Computed values

Q: What does PBEsol give for Na2Li2MgZnTe4 in Cm?
A: The heat of formation is -0.84 eV/atom.